Calculated properties

Compound & Space group & Theory & Electron band mass [m_e] \\
\hline
HgBiOS & C2 & TASK & 0.37 \\
ordered In₀.₂Ga₀.₂Al₀.₆As & Imm2 & r2SCAN+SOC & 0.11 \\